Task: estimate the SCC-DFTB+LJ (tight binding) result for C8H9NO (space group P-1).
Answer: theoretical bandgap energy 4.1 eV

Task: estimate the GGA-PBEsol result for tetragonal In2CrO6 (space group I-42m).
Answer: cell volume per atom 12 Å^3/atom

Q: What does r²SCAN give for Lu2NO (space group Fd-3m)?
A: The cell volume per atom is 13 Å^3/atom.

Q: What does GGA-PBEsol give for tetragonal ordered TiIn0.5Al0.5 (space group P4/mmm) (+1.6% (100) biaxial strain)?
A: The density of states within about 0.2 eV of the Fermi energy is 0.844 states/eV per atom, the mean magnitude of the group velocity on the Fermi surface is 3.089 10⁵ m/s, the strain energy is 6.187 meV per atom and the direction-averaged in-plane stress σip (positive for tension) is 3.435 GPa.

Q: What does r²SCAN give for monoclinic RbNbCl6 (space group C2/m)?
A: The ρ_calc is 2.791 g/cc, the average nearest-neighbor distance ⟨dNN⟩ is 2.511 Å, the lattice parameter a is 8.032 Å, the length of lattice vector b is 9.625 Å, the cell length c is 6.272 Å and the angle β between the conventional lattice vectors a and c is 106.3 °.

Experiment gives Hf (hcp, P63/mmc) a density of 13.36 g/cm³.
Task: estimate the r²SCAN result for Hf (space group Pm-3n).
Answer: ρ_calc 13.28 g/cc, average nearest-neighbor distance ⟨dNN⟩ 2.899 Å, lattice parameter a 5.631 Å and average distance from the Hf site to the atoms in its nearest-neighbour shell 3.245 Å

Q: What does HISS give for tetragonal In2BiSe (space group P4/mmm) (remark: without LO-TO splitting)?
A: The highest optical phonon frequency at Γ is 144 1/cm.

Q: What does HSE give for rhombohedral ordered Hg0.25Cd0.75Se0.5Te0.5 (space group R3m)?
A: The theoretical bandgap energy is 0.6 eV.

Task: estimate the PBEsol+DMFT result for cubic perovskite TlNiF3 (+1% (110) biaxial strain).
Answer: theoretical bandgap energy 4.8 eV

Q: What does r2SCAN+rVV10 give for r-boron nitride (strained +1.5% in shear between [1-100] and [11-20]) (remark: doubtful)?
A: The reciprocal of the direction-averaged inverse hole effective mass is 0.926 m_e.

Task: estimate the HSE result for hexagonal manganese(II) carbodiimide (space group P-6m2) (keeping the FeCN2 lattice).
Answer: net magnetization 0.0 Bohr magnetons per atom

Q: What does HSE06+D3 give for CFN (space group I4mm) (at 4 GPa) (remark: without LO-TO splitting)?
A: The highest optical phonon frequency at Γ is 2470 1/cm.